DFT results

When the hafnium niobium nitride Hf4NbN4 (space group I4/m) is calculated with r²SCAN, the elastic constant C33 is 499.5 GPa, the elastic constant C44 is 133.6 GPa, the Poisson's ratio (Hill average) is 0.249, the longitudinal speed of sound in a polycrystal is 6.012 km/s, the transverse speed of sound in a polycrystal is 3.476 km/s and the elastic Debye temperature is 494.1 K.
When the titanium cobalt platinum silicide Ti2CoPtSi2 (space group R3m) is calculated with PBEsol, the elastic constant C33 is 229.6 GPa, the elastic constant C44 is 16.01 GPa, the Poisson's ratio (Hill average) is 0.417, the longitudinal speed of sound in a polycrystal is 5.282 km/s, the transverse speed of sound in a polycrystal is 1.988 km/s and the elastic Debye temperature is 268.7 K.
When the Sc-Rh-Au-Ga compound Sc4RhAu2Ga (space group R-3m) is calculated with PBEsol, the elastic constant C33 is 200.4 GPa, the elastic constant C44 is 34.04 GPa, the Poisson's ratio (Hill average) is 0.347, the longitudinal speed of sound in a polycrystal is 4.420 km/s, the transverse speed of sound in a polycrystal is 2.137 km/s and the elastic Debye temperature is 272.2 K.
We ran r²SCAN on YSc2SiC (space group P4/mmm) and found that its elastic constant C33 is 228.0 GPa, its elastic constant C44 is 65.23 GPa, its Poisson's ratio (Hill average) is 0.186, its longitudinal speed of sound in a polycrystal is 7.457 km/s, its transverse speed of sound in a polycrystal is 4.630 km/s and its elastic Debye temperature is 570.3 K.